HSE06 gives the C(Si)–K(i) pair in quartz (SiO2) [P3_221, no. 154] (most stable geometry for each charge state) (remark: not checked against measurements) a relaxation volume (charge 0) of 27.6 Å³.